Computed values

Crystal & Space group & Theory & Result \\
\hline
HfCaCsF₇ & Cmcm & r²SCAN & average Bader charge of Cs 0.94 e; average Bader charge of Ca 1.71 e; average Bader charge of Hf 2.92 e; average Bader charge of F -0.80 e \\
MnK₂Po₂ & Ibam & r2SCAN+rVV10 & average Bader charge of K 0.78 e; average Bader charge of Mn 0.79 e; average Bader charge of Po -1.18 e \\
Zn₄Mg₂Ba₃ & C2/m & r²SCAN & average Bader charge of Ba 1.10 e; average Bader charge of Mg 0.96 e; average Bader charge of Zn -1.30 e \\
WVN & P4/nmm & r²SCAN & average Bader charge of V 1.46 e; average Bader charge of W 0.15 e; average Bader charge of N -1.61 e \\
Yb2O2(CO3) & Cmcm & r²SCAN & average Bader charge of Yb 2.18 e; average Bader charge of C 2.38 e; average Bader charge of O -1.35 e \\
GaBiO₃ & P2₁/c & r²SCAN & average Bader charge of Bi 1.94 e; average Bader charge of Ga 1.94 e; average Bader charge of O -1.29 e \\
Y₃CaSr₃Te₈ & R3̄m & r2SCAN+rVV10 & average Bader charge of Sr 1.45 e; average Bader charge of Ca 1.45 e; average Bader charge of Y 1.83 e; average Bader charge of Te -1.41 e \\
ZnNiHf₄ & P4/mcc & r²SCAN & average Bader charge of Hf 0.72 e; average Bader charge of Ni -1.62 e; average Bader charge of Zn -1.26 e \\